zinc-blende gallium monophosphide (F-43m), substitutional Hf impurity at the Ga site, substituted fraction x = 1/16 by r²SCAN -> lattice constant a 5.483 angstrom, avg. dopant–NN distance (4 neighbors) 2.492 angstrom, atomic volume change ΔΩ/Ω0 1.751 %